Simulation summary

- cubic double perovskite barium bismuthate: HSE06+SOC electron density-of-states effective mass 0.52 m_e, conduction-band effective DOS at 300 K 9.5e+18 cm⁻³, hole mass 0.47 m_e, valence band DOS mass 3.6 m_e, effective valence band density of states (300 K) 1.7e+20 cm⁻³
- YAgO$_{2}$ (P6$_{3}$/mmc, #194): r2SCAN electron density-of-states effective mass 0.70 m_e, conduction-band effective DOS at 300 K 1.5e+19 cm⁻³, gap to the next-higher conduction band 1.03 eV, hole mass 2.8 m_e, valence band DOS mass 16 m_e, effective valence band density of states (300 K) 1.6e+21 cm⁻³
- Cs$_{3}$GaTe$_{3}$ (C2/m, #12): r2SCAN+rVV10 electron density-of-states effective mass 1.5 m_e, conduction-band effective DOS at 300 K 4.8e+19 cm⁻³, gap to the next-higher conduction band 0.53 eV, hole mass 2.9 m_e, valence band DOS mass 3.1 m_e, effective valence band density of states (300 K) 1.3e+20 cm⁻³
- K$_{2}$Zr(AsO$_{4}$)$_{2}$ (P-3, #147): r2SCAN electron density-of-states effective mass 6.8 m_e, conduction-band effective DOS at 300 K 4.4e+20 cm⁻³, gap to the next-higher conduction band 0.44 eV, hole mass 12 m_e, valence band DOS mass 23 m_e, effective valence band density of states (300 K) 2.8e+21 cm⁻³
- ReNClF$_{5}$ (P2$_{1}$/m, #11): r2SCAN+rVV10 electron density-of-states effective mass 28 m_e, conduction-band effective DOS at 300 K 3.7e+21 cm⁻³, gap to the next-higher conduction band 0.00 eV, hole mass 5.4 m_e, valence band DOS mass 8.3 m_e, effective valence band density of states (300 K) 6e+20 cm⁻³
- KPbTbCl$_{6}$ (P-31c, #163): r2SCAN+rVV10 electron density-of-states effective mass 2.8 m_e, conduction-band effective DOS at 300 K 1.1e+20 cm⁻³, gap to the next-higher conduction band 0.00 eV, hole mass 13 m_e, valence band DOS mass 16 m_e, effective valence band density of states (300 K) 1.6e+21 cm⁻³
- Cs2RbMo3F12 (R-3m): r2SCAN+U electron density-of-states effective mass 1.6 m_e, conduction-band effective DOS at 300 K 5.3e+19 cm⁻³, spacing of the two lowest conduction bands in the spin channel of the CBM 0.41 eV, E$_{CBM}$(opposite spin) − E$_{CBM}$ 0.10 eV, hole mass 5.2 m_e, valence band DOS mass 6.7 m_e
- Ag3NbTe2Se2 (Cmm2): r2SCAN+rVV10 electron density-of-states effective mass 1.4 m_e, conduction-band effective DOS at 300 K 4.2e+19 cm⁻³, gap to the next-higher conduction band 0.33 eV, hole mass 0.55 m_e, valence band DOS mass 0.56 m_e, effective valence band density of states (300 K) 1e+19 cm⁻³
- CuSc$_{5}$Te$_{8}$ (F-43m, #216): r2SCAN+rVV10 electron density-of-states effective mass 0.55 m_e, conduction-band effective DOS at 300 K 1e+19 cm⁻³, gap to the next-higher conduction band 0.17 eV, hole mass 0.98 m_e, valence band DOS mass 2.1 m_e, effective valence band density of states (300 K) 7.7e+19 cm⁻³
- ordered Hg$_{0.5}$Zn$_{0.5}$Se (Pnma, #62): r2SCAN+rVV10 electron density-of-states effective mass 0.16 m_e, conduction-band effective DOS at 300 K 1.6e+18 cm⁻³, gap to the next-higher conduction band 1.02 eV, hole mass 0.36 m_e, valence band DOS mass 0.71 m_e, effective valence band density of states (300 K) 1.5e+19 cm⁻³
- TlSr3NiO6 (C2/c): r2SCAN+U electron density-of-states effective mass 3.6 m_e, conduction-band effective DOS at 300 K 1.7e+20 cm⁻³, spacing of the two lowest conduction bands in the spin channel of the CBM 0.00 eV, E$_{CBM}$(opposite spin) − E$_{CBM}$ 0.86 eV, hole mass 4.0 m_e, valence band DOS mass 4.3 m_e
- CsLiBeBr4 (P21/m): r2SCAN+rVV10 electron density-of-states effective mass 0.34 m_e, conduction-band effective DOS at 300 K 5e+18 cm⁻³, gap to the next-higher conduction band 0.66 eV, hole mass 1.5 m_e, valence band DOS mass 3.9 m_e, effective valence band density of states (300 K) 1.9e+20 cm⁻³
- La$_{2}$Pu$_{2}$O$_{7}$ (Fd-3m, #227): r2SCAN electron density-of-states effective mass 7.4 m_e, conduction-band effective DOS at 300 K 5.1e+20 cm⁻³, spacing of the two lowest conduction bands in the spin channel of the CBM 0.05 eV, E$_{CBM}$(opposite spin) − E$_{CBM}$ 0.98 eV, hole mass 4.7 m_e, valence band DOS mass 5.1 m_e
- Lu$_{2}$MoO$_{6}$ (I-42m, #121): r2SCAN electron density-of-states effective mass 7.7 m_e, conduction-band effective DOS at 300 K 5.3e+20 cm⁻³, gap to the next-higher conduction band 0.72 eV, hole mass 2.4 m_e, valence band DOS mass 13 m_e, effective valence band density of states (300 K) 1.2e+21 cm⁻³
- C3H7CoNO7 (P2_12_12_1, orthorhombic): r2SCAN+U+rVV10 electron density-of-states effective mass 15 m_e, conduction-band effective DOS at 300 K 1.5e+21 cm⁻³, spacing of the two lowest conduction bands in the spin channel of the CBM 0.00 eV, hole mass 22 m_e, valence band DOS mass 13 m_e, effective valence band density of states (300 K) 1.2e+21 cm⁻³
- triplite-type Co$_{2}$(PO$_{4}$)F (C2/c, #15): r2SCAN+U electron density-of-states effective mass 36 m_e, conduction-band effective DOS at 300 K 5.5e+21 cm⁻³, spacing of the two lowest conduction bands in the spin channel of the CBM 0.00 eV, hole mass 8.7 m_e, valence band DOS mass 7.0 m_e, effective valence band density of states (300 K) 4.6e+20 cm⁻³
- MnV$_{2}$SbO$_{8}$ (Cmmm, #65): r2SCAN+U electron density-of-states effective mass 0.80 m_e, conduction-band effective DOS at 300 K 1.8e+19 cm⁻³, spacing of the two lowest conduction bands in the spin channel of the CBM 0.72 eV, E$_{CBM}$(opposite spin) − E$_{CBM}$ 1.31 eV, hole mass 0.59 m_e, valence band DOS mass 1.8 m_e
- SrAg$_{5}$F$_{8}$ (I-4m2, #119): r2SCAN electron density-of-states effective mass 5.6 m_e, conduction-band effective DOS at 300 K 3.4e+20 cm⁻³, spacing of the two lowest conduction bands in the spin channel of the CBM 1.59 eV, hole mass 6.1 m_e, valence band DOS mass 7.4 m_e, effective valence band density of states (300 K) 5.1e+20 cm⁻³
- Li$_{3}$Mg$_{5}$GeSb$_{3}$ (R3m, #160): r2SCAN electron density-of-states effective mass 0.70 m_e, conduction-band effective DOS at 300 K 1.5e+19 cm⁻³, gap to the next-higher conduction band 0.39 eV, hole mass 0.62 m_e, valence band DOS mass 1.4 m_e, effective valence band density of states (300 K) 4.2e+19 cm⁻³
- Cs$_{2}$YNpS$_{4}$ (P2/m, #10): r2SCAN+rVV10 electron density-of-states effective mass 0.93 m_e, conduction-band effective DOS at 300 K 2.3e+19 cm⁻³, spacing of the two lowest conduction bands in the spin channel of the CBM 0.02 eV, hole mass 3.4 m_e, valence band DOS mass 4.1 m_e, effective valence band density of states (300 K) 2.1e+20 cm⁻³
- Rb3PuCl7 (Cm): r2SCAN+rVV10 electron density-of-states effective mass 17 m_e, conduction-band effective DOS at 300 K 1.7e+21 cm⁻³, spacing of the two lowest conduction bands in the spin channel of the CBM 0.08 eV, E$_{CBM}$(opposite spin) − E$_{CBM}$ 1.06 eV, hole mass 3.8 m_e, valence band DOS mass 6.0 m_e
- ordered Ga$_{0.75}$Al$_{0.25}$N (P-43m, #215): r2SCAN electron density-of-states effective mass 0.23 m_e, conduction-band effective DOS at 300 K 2.7e+18 cm⁻³, gap to the next-higher conduction band 1.05 eV, hole mass 1.1 m_e, valence band DOS mass 4.4 m_e, effective valence band density of states (300 K) 2.3e+20 cm⁻³
- C$_{9}$H$_{10}$ClNO$_{5}$S (P-1, #2): r2SCAN+rVV10 electron density-of-states effective mass 5.7 m_e, conduction-band effective DOS at 300 K 3.5e+20 cm⁻³, gap to the next-higher conduction band 0.02 eV, hole mass 7.9 m_e, valence band DOS mass 6.1 m_e, effective valence band density of states (300 K) 3.8e+20 cm⁻³
- YCuSnSe$_{3}$ (P2$_{1}$/m, #11): r2SCAN+rVV10 electron density-of-states effective mass 1.2 m_e, conduction-band effective DOS at 300 K 3.2e+19 cm⁻³, gap to the next-higher conduction band 0.00 eV, hole mass 1.6 m_e, valence band DOS mass 3.6 m_e, effective valence band density of states (300 K) 1.7e+20 cm⁻³